We ran r²SCAN+rVV10 on adatom–rest-atom Si(111)(2×2) dosed from the pristine state to 7.8 adsorbed HBr per nm² (1.53 nm² cell) (remark: a rebuilt layer, which a real surface needn't reach; from a provisional projection) and found that its mean H-Si ICOHP (added H bonded to 1 Si) is -6.06 eV and its mean H-Si bond order ICOBI (added H bonded to 1 Si) is 0.92.